Calculated properties

formula, space group, method, atomic volume [Å³ per atom]
Mn3Al4, I4/mmm, PET-OMat-S (machine-learned potential), 13